Calculated properties

| formula | symmetry | case | functional | remark | result |
|---|---|---|---|---|---|
| InAlO3 | P6_3/mmc, no. 194 | - | r2SCAN meta-GGA | - | electronic permittivity by r2SCAN 3.61 |
| Ti3CuGa2 | Cmmm, no. 65 | (131) slab | r2SCAN meta-GGA | - | surface energy 1.74 J/m² |
| TmCoGa3 | Pnma | (010) surface | r2SCAN meta-GGA | - | surface energy 1.45 J/m² |
| Y2Ru2O7 | Fd-3m, no. 227 | (110) slab | r2SCAN meta-GGA | - | work function 4.29 eV |
| SiTeS | C2/m, no. 12 | - | derived from r2SCAN and from diffusion Monte Carlo on cohesion (with LDA's fixed nodes) | - | cohesive energy per volume by diffusion Monte Carlo 0.115 eV/Å³ |
| BaYCuS3 | Cmcm, no. 63 | - | HSE06 hybrid DFT | - | calculated band gap 2.11 eV |
| Cs2Te2 | Pbam | - | r2SCAN meta-GGA | - | formation energy -1.08 eV per atom |
| As4S3 | Pnma, no. 62 | (010) slab | r2SCAN+rVV10 | - | ionization potential 6.03 eV |
| MgZn3Se4 | P-43m | - | r2SCAN meta-GGA | - | bulk modulus 61 GPa |
| AgTaF6 | R-3, no. 148 | (2-1-16) slab | r2SCAN+rVV10 | perhaps lowered by a distortion | surface energy 0.28 J/m² |
| ZnBeSe2 | I-42d, no. 122 | - | HSE06 hybrid DFT | - | calculated least direct gap 3.61 eV |
| IrB3 | P6_3/mmc, no. 194 | - | r2SCAN meta-GGA | - | bulk modulus 298 GPa |
| CsLiCl2 | P4/nmm | - | r2SCAN+rVV10 | - | volume 27.7 Å³ per atom |
| Y2OSe2 | C2/m, no. 12 | - | r2SCAN meta-GGA | - | density 4.79 g/cm³; energy above competing phases 65 meV/atom; cohesive energy 5.97 eV/atom |
| Co3O2F4 | P2_1/c, no. 14 | - | HSE06 hybrid DFT | - | mean altermagnetic splitting in HSE06 0.0271 eV |
| Ba2YTaO6 | I4/m, no. 87 | - | r2SCAN meta-GGA | - | formation energy -3.48 eV per atom |